Q: What does MACE-MPA-0 (machine-learned potential) give for ZrAu6Al in P4/mmm?
A: The lowest q = 0 optical phonon frequency ν<sub>opt</sub> (minus sign if imaginary) is 33.71 1/cm.

Q: What does r²SCAN+rVV10 give for Sc5OsPd4 in P4/mmm?
A: The calculated band gap is 0.00 eV.

Q: What does DFT (PBEsol) give for tetragonal ZnGaAlS<sub>4</sub> in I-4 (+2.4% (001) biaxial strain, out-of-plane dimension fixed)?
A: The electron effective mass is 0.24 m0.

Task: estimate the HSE06 hybrid DFT result for cubic MgTaRuCu in F-43m.
Answer: D(E) averaged from about 0.2 eV below to about 0.2 eV above E<sub>F</sub> 0.454 states/eV per atom and average v<sub>F</sub> 5.518 10⁵ m/s

Q: What does BEEF-vdW give for tetragonal BaMnNiAs<sub>2</sub> in I-4m2 (UUD spin structure)?
A: The net magnetic moment μ is 0.20 Bohr magnetons per atom.

Q: What does HSE06 hybrid DFT give for tetragonal Ba<sub>4</sub>BiTe<sub>2</sub>Br in I4/mmm?
A: The density is 5.218 g cm⁻³, the mean NN distance is 3.478 Å, the a-axis lattice constant is 7.015 Å, the c-axis length is 14.14 Å and the average Bi-site bond length (6 nearest neighbors) is 3.481 Å.

Q: What does r2SCAN meta-GGA give for orthorhombic Pb<sub>5</sub>Sn<sub>2</sub>Se<sub>7</sub> in Immm (Immm site ordering, fraction of unlike pairs = 43%)?
A: The a-axis lattice constant is 4.337 Å, the unit-cell edge length b is 6.138 Å, the c-axis length is 30.39 Å, the density is 7.499 g cm⁻³ and the mean NN distance is 3.051 Å.

Task: estimate the r2SCAN meta-GGA result for cubic NiMo in Pm-3m.
Answer: density 9.764 g cm⁻³, mean NN distance 2.575 Å, a-axis lattice constant 2.974 Å and average Mo-site bond length (8 nearest neighbors) 2.575 Å

Task: estimate the r²SCAN+D3(BJ) result for triclinic C<sub>10</sub>H<sub>6</sub>Te<sub>2</sub> in P-1.
Answer: hole effective mass (harmonic mean over directions) 1.768 m0

Task: estimate the DFT (PBEsol) result for hexagonal YCoGe in P6<sub>3</sub>/mmc.
Answer: elastic constant C<sub>33</sub> 92.76 GPa, elastic constant C<sub>44</sub> 61.78 GPa, Hill-averaged Poisson ratio 0.328, v<sub>L</sub> (polycrystal) 4.822 km/s, aggregate shear-wave velocity V<sub>S</sub> 2.439 km/s and Debye temperature from elastic wave velocities 314.1 K

Task: estimate the r2SCAN meta-GGA result for rhombohedral MgPb<sub>3</sub>SnSe<sub>5</sub> in R3m.
Answer: electron effective mass 0.24 m0

Q: What does DFT-LDA give for orthorhombic Ge<sub>2</sub>Si<sub>11</sub>C in Imm2?
A: The D(E) averaged from about 0.4 eV below to about 0.4 eV above E<sub>F</sub> is 0.065 states/eV per atom.

Task: estimate the SevenNet-0 (machine-learned potential) result for cubic Ni<sub>2</sub>CoPb in F-43m.
Answer: cell volume per atom 13.7 Å^3/atom

Task: estimate the SCAN+rVV10 result for ZnGa2S2TeSe in P1 (-0.8% uniaxial strain along [001]).
Answer: median energy of optical excitations 5.401 eV

Q: What does r2SCAN meta-GGA give for rhombohedral Pb<sub>2</sub>La<sub>2</sub>ZnW<sub>2</sub>O<sub>12</sub> in R-3?
A: The cell volume per atom is 13.1 Å^3/atom.

Task: estimate the HSE06 hybrid DFT result for rhombohedral BaTl<sub>2</sub>MoWO<sub>8</sub> in R3m.
Answer: a-axis lattice constant 6.190 Å, c-axis length 22.03 Å, density 6.499 g cm⁻³ and mean NN distance 1.995 Å